{"formula": "amorphous Ga-Zn-O with Ga:Zn = 5:1", "case": "O atom (bonded to 4 Ga at 1.83 to 2.34 Å), sample 8, generated by quenching, no defect introduced", "xc": "r2SCAN", "remark": "such values missed their lab check; a learned potential made the glass", "quadrupole coupling C_Q of ¹⁷O [MHz]": -3.70, "field-gradient asymmetry η": 0.58}
{"formula": "clean Cu(111) surface", "case": "C atom (bonded to 3 H and N; one of 6 alike) of intact adsorbed ZrCp(NMe2)3, adsorption density 0.67 nm⁻²", "xc": "PBEsol ΔSCF on r²SCAN+rVV10 geometries", "remark": "not checked against measurements", "core-level C 1s binding-energy shift (relative to C bonded to 3 H and N in gaseous ZrCp(NMe2)3, after adding the adsorbate-free surface's work function) [eV]": -0.46}
{"formula": "fluorinated rutile GeO2(110), with 5.6 terminal F and 5.6 bridging F per nm²", "case": "recoil ejection of GeF from the surface, 18.0 eV recoil along the outward surface normal applied to GeF as a unit, bridging ligands included, 4 Ge-O, 1 Ge-F and 1 F-Ge surface bonds, Ge 1.96 Å beneath the topmost atom, 1.07 nm² supercell, T = 0 K, single MD trajectory, fragment taken as the kicked atoms with any ligands carried along, less any that detached", "xc": "r²SCAN molecular dynamics", "rise of the departing fragment (at 8.77 fs) [Å]": 0.53, "rise of the departing fragment (at 18.69 fs) [Å]": 1.04, "rise of the departing fragment (at 30.06 fs) [Å]": 1.56, "rise of the departing fragment (at 42.26 fs) [Å]": 2.03, "rise of the departing fragment (at 57.77 fs) [Å]": 2.53, "rise of the departing fragment (at 79.45 fs) [Å]": 3.06}
{"formula": "H-covered Ge(111)", "case": "neutral Bi atom on Ge's site, 1.25 nm² slab cell", "xc": "r²SCAN+rVV10", "remark": "this method missed its lab check", "segregation energy from the eighth atomic layer to the top atomic layer (negative if favourable) [eV]": -0.05, "segregation energy from the eighth atomic layer to the second atomic layer (negative if favourable) [eV]": 0.07, "segregation energy from the eighth atomic layer to the third atomic layer (negative if favourable) [eV]": 0.00, "segregation energy from the eighth atomic layer to the fourth atomic layer (negative if favourable) [eV]": 0.02, "segregation energy from the eighth atomic layer to the top atomic layer, with that site's H gone to the gas as ½ H2 (negative if favourable) [eV]": -1.59}
{"formula": "P63mc 4H-SiC with 6.25% Mn occupancy of the C sublattice (3.0×10²¹ cm⁻³)", "case": "periodic dopant array (neutral), hexagonal site, first shell 4 Si, lattice not relaxed for doping (undoped r2SCAN), Cs point group at the site, without SOC", "xc": "r2SCAN", "remark": "not checked against measurements; another form is close in energy, and other methods may prefer it", "calculated mean energy of the lowest majority-spin impurity band in the gap (above the valence band edge) [eV]": 0.45, "calculated bottom of the lowest majority-spin impurity band in the gap (above the valence band edge) [eV]": 0.12, "calculated top of the lowest majority-spin impurity band in the gap (above the valence band edge) [eV]": 0.73, "filling of the lowest majority-spin impurity band in the gap [%]": 100, "share on Mn of the lowest majority-spin impurity band in the gap [%]": 65, "share on Mn's neighbors of the lowest majority-spin impurity band in the gap [%]": 12}
{"formula": "hydroxylated α-Al2O3(0001) slab carrying 15.3 bridging OH groups per square nanometer of surface", "case": "C atom (in a molecule with no bond to the surface; bonded to 3 H and Si; one of 3 alike) of intact adsorbed SiMe3(NMe2), adsorption density 0.73 nm⁻²", "xc": "HSE06 ΔSCF on r²SCAN+rVV10 geometries", "remark": "not checked against measurements", "core-level C 1s binding-energy shift (relative to C bonded to 3 H and Si in gaseous SiMe3(NMe2)) [eV]": -0.80}
{"formula": "amorphous Ga-Zn-O with Ga:Zn = 2:1", "case": "Zn atom (bonded to 3 O; to 4 O without the defect; 2.57 Å from the defect) at an O vacancy with one H 2.8 Å away (charge -1; as H on metal; the missing O was bonded to 2 Ga and 1 Zn; the metals nearest to the vacant site are Ga at 1.5 Å, Ga at 1.5 Å, Zn at 2.6 Å, Ga at 3.5 Å and Zn at 3.5 Å)", "xc": "r2SCAN", "remark": "such values missed their lab check; a learned potential made the glass; metals trap two of the electrons", "quadrupole coupling C_Q of ⁶⁷Zn [MHz]": 51.3, "field-gradient asymmetry η": 0.13}
{"formula": "chlorinated HfO2(-111) (monoclinic) with 2.3 terminal Cl and 6.9 bridging Cl per square nanometre", "case": "recoil ejection of HfCl from the surface, 15.58 eV recoil along the outward surface normal applied to HfCl as a unit, bridging ligands included, 6 Hf-O, 1 Hf-Cl and 1 Cl-Hf surface bonds, Hf 2.88 Å beneath the topmost atom, 1.31 nm² supercell, T = 0 K, single MD trajectory, fragment taken as the kicked atoms with any ligands carried along, less any that detached", "xc": "r²SCAN molecular dynamics", "remark": "may be off, as the trajectory didn't conserve energy well", "magnetic moment within the departing fragment's atomic spheres (at 15.01 fs) [μB]": 0.00, "magnetic moment within the departing fragment's atomic spheres (at 30.64 fs) [μB]": 0.00, "magnetic moment within the departing fragment's atomic spheres (at 47.69 fs) [μB]": 0.00, "magnetic moment within the departing fragment's atomic spheres (at 65.69 fs) [μB]": 0.00, "magnetic moment within the departing fragment's atomic spheres (at 86.69 fs) [μB]": 0.00, "magnetic moment within the departing fragment's atomic spheres (at 107.69 fs) [μB]": 0.00}
{"formula": "amorphous In-Ga oxide (In:Ga = 1:5)", "case": "Ga atom (neighbours O at 1.89, 1.91, 1.93, 1.99 and 2.09 Å; nearest metal Ga at 2.94 Å; 4.52 Å from the defect) at an O vacancy holding one H (charge 0; as H on metal; the missing O was bonded to 3 Ga; nearest metals Ga at 1.8 Å, Ga at 2.1 Å, Ga at 2.1 Å, In at 3.2 Å and Ga at 3.4 Å)", "xc": "HSE06 on r²SCAN geometries", "remark": "a learned potential made the glass; it may ionize in a larger cell; this form is never the stable one in HSE06", "net s spin on the atom (in its PAW sphere) [electrons]": 0.007, "net p spin on the atom (in its PAW sphere) [electrons]": 0.005, "net d spin on the atom (in its PAW sphere) [electrons]": 0.001}
{"formula": "gaseous ScPhCl2", "case": "name: dichloro(phenyl)scandium", "xc": "binary-encounter-Bethe (BEB) theory on Hartree-Fock orbitals with an ωB97M-V threshold", "remark": "not checked against measurements", "electron-impact ionization rate coefficient (Maxwellian electrons, kT = 2 eV) [m³/s]": 5.1e-16, "electron-impact ionization rate coefficient (Maxwellian electrons, kT = 3 eV) [m³/s]": 4.3e-15, "electron-impact ionization rate coefficient (Maxwellian electrons, kT = 5 eV) [m³/s]": 2.9e-14, "electron-impact ionization rate coefficient (Maxwellian electrons, kT = 10 eV) [m³/s]": 1.5e-13}
{"formula": "vapor-phase ligand metathesis of SiHCl3 with SiF4 giving SiHCl2F and SiClF3", "xc": "transition-state theory with Eckart tunneling on ωB97M-V//ωB97X-D3(BJ)", "remark": "not checked against measurements", "log10 of the reaction probability per collision (100 °C, high-pressure limit)": -27.1, "log10 of the reaction probability per collision (200 °C, high-pressure limit)": -22.4, "log10 of the reaction probability per collision (300 °C, high-pressure limit)": -19.3, "log10 of the reaction probability per collision (400 °C, high-pressure limit)": -17.2}
{"formula": "cubic yttria", "case": "diffusion of the Ca_Y-V_Y complex, path: the lowest for long-range travel, charge -4", "xc": "PBEsol", "remark": "the pair may not be bound; not checked against measurements", "migration barrier [eV]": 2.54}
{"formula": "hydroxylated wurtzite ZnO(10-10), with 3.0 terminal OH, 3.0 bridging OH and 3.0 H2O per nm²", "case": "etch step *Zn + *OH + HF(g) + HF(g) → *Zn-F + HF(g) + H2O(g) (HF turning OH into H2O, with a second HF as the proton's relay), periodic slab with a lateral area of 1.34 nm²", "xc": "rev-vdW-DF2//r²SCAN+rVV10", "remark": "not checked against measurements; a barrierless path may exist; a higher saddle may lie on the way; the saddle covers only a later part of the step; the saddle covers only part of the step", "reverse barrier (from the adsorbed products) [eV]": 0.25}
{"formula": "amorphous In-Zn-O with In:Zn = 5:1", "case": "O atom (of a hydroxyl; neighbours Zn at 2.06 Å (which has 4 O), In at 2.23 Å (6 O), In at 2.28 Å (5 O); H at 0.982 Å; 0.98 Å from the defect) at interstitial H (charge +1; as a hydroxyl; nearest metals In at 2.4 Å, Zn at 2.5 Å, In at 2.6 Å, Zn at 2.9 Å and In at 3.2 Å), spectrum broadened by 1 eV, photon energies calibrated using the experimental ZnO peak", "xc": "r²SCAN with half a core hole", "remark": "such values missed their lab check; a learned potential made the glass", "onset of the O K-edge absorption (where the cross-section reaches 0.25 Mb) [eV]": 533.35, "centroid of the O K-edge absorption (over 528 to 548 eV) [eV]": 539.95, "peak energy of the O K-edge absorption (1st of 2 peaks) [eV]": 537.6, "peak energy of the O K-edge absorption (2nd of 2 peaks) [eV]": 545.2}
{"formula": "additional tantalum atom in the amorphous Hf41Si11N48 matrix", "case": "starting positions at the largest voids, after relaxation, mean over sites", "xc": "r2SCAN", "remark": "a learned potential made the glass", "Bader charge of Ta (at the easiest hop's saddle) [e]": 1.22, "Bader volume of Ta (at the easiest hop's saddle) [Å³]": 16.9, "magnetic moment of Ta (at the easiest hop's saddle) [μB]": 0, "distance from Ta to its nearest atom (at the easiest hop's saddle) [Å]": 2.09}
{"formula": "a-SiO2 surface at a coverage of 4.1 OH/nm²", "case": "band of the antisymmetric deformation of CH3 bonded to C (mixed with the bend of CH bonded to two C and Ru; 3 modes per cell) at the reacting site before the step O-H* + O-Ru(EtCp)* → (O)2Ru* + EtCpH (earlier: Ru(EtCp)(dmpd) binds at O-H and loses dmpd as Hdmpd; dmpd = 2,4-dimethylpentadienyl), lateral cell size 1.5 nm²", "xc": "r²SCAN+rVV10", "remark": "such values missed their lab check in r2SCAN+rVV10; one small patch, and a learned potential made the glass", "harmonic wavenumber of the band's lowest mode [cm-1]": 1480, "harmonic wavenumber of the band's highest mode [cm-1]": 1496}
{"formula": "gaseous SeH(OtBu)", "case": "name: (tert-butoxo)hydridoselenium", "xc": "ωB97M-V//ωB97X-D3(BJ)", "O 2p share of the extra electron's orbital in the relaxed anion [%]": 62, "Se 4p share of the extra electron's orbital in the relaxed anion [%]": 25, "C 2p share of the extra electron's orbital in the relaxed anion [%]": 7, "root-mean-square radius of the extra electron's orbital in the relaxed anion [Å]": 1.9}
{"formula": "gas-phase ligand exchange Rh(EtCp)(CO)2 + AlH3 → RhH(CO)2 + AlH2(EtCp)", "xc": "r²SCAN-D4//ωB97X-D3(BJ)", "remark": "not checked against measurements", "reaction enthalpy at 298 K [kJ/mol]": 95.8}
{"formula": "Al-substituted Pbca Hf0.5Zr0.5O2 (antipolar orthorhombic), Al/(all cations) = 12.5%, compensating O vacancy site fraction = 3.12%", "case": "lattice-matched to the polar phase's (001) plane under 0% biaxial strain, own minimum-energy orientation, cation disorder from a single Hf14Zr14Al4O62 SQS", "xc": "r²SCAN+rVV10", "effective coordination number of O": 3.3, "mean bond length of O [Å]": 2.101}
{"formula": "gas-phase ligand exchange Ru(CH3)Cp(CO)2 + AlCl3 → RuCpCl(CO)2 + Al(CH3)Cl2", "xc": "PBE0-D3(BJ)//ωB97X-D3(BJ)", "remark": "not checked against measurements; the saddle lies below the separated products", "activation enthalpy at 298 K (from separated reactants, singlet path) [kJ/mol]": 36.1}
{"formula": "zinc-blende boron nitride", "case": "nickel hopping between interstitial positions, path: the lowest for long-range travel, charge 0", "xc": "r2SCAN", "remark": "not checked against measurements", "migration barrier at a hydrostatic volume change of -1.5% [eV]": 1.307, "migration barrier at a hydrostatic volume change of +1.5% [eV]": 1.318, "migration barrier at -2% biaxial strain in the (001) plane in the most favourable orientation [eV]": 1.357, "migration barrier at +2% biaxial strain in the (001) plane in the most favourable orientation [eV]": 1.330}
{"formula": "amorphous InGaZnO_x (In/Ga/Zn molar ratio 3/2/1)", "case": "13 O atoms (those within 4 Å of the defect) at interstitial H (charge -1; as H on metal; nearest metals Zn at 1.8 Å, In at 1.9 Å, Ga at 2.6 Å, Ga at 3.0 Å and In at 3.0 Å)", "xc": "r2SCAN", "remark": "not checked against measurements; a learned potential made the glass; usually not the lowest form at this charge; without the cell's charged background, about 0.2 eV higher per unit of positive charge", "mean initial-state O 1s binding-energy shift (relative to the same atoms without the defect) [eV]": -0.10}
{"formula": "splitting of chemisorbed SiCl2I into adsorbed SiClI and a chlorine adatom on Si-terminated Mo5Si3(110)", "xc": "r²SCAN+rVV10//rev-vdW-DF2", "remark": "not checked against measurements", "reaction energy (each species adsorbed separately) [eV]": -1.08}
{"formula": "Nb(cyclo[CCHCHCHCH]) adsorbed on Si-terminated NbSi2(10-12) precovered with 15.6 Si per nm²", "case": "1.53 nm² cell", "xc": "optB88-vdW//rev-vdW-DF2", "remark": "the same calculation in rev-vdW-DF2 missed its lab check on clean surfaces; the surface itself rearranges; the layer rearranges into a lower form than its reference; the layer has a lower arrangement that the search missed; the layer is metastable", "formation energy (against Nb(s), CH4(g) and H2(g)) [eV]": 3.97}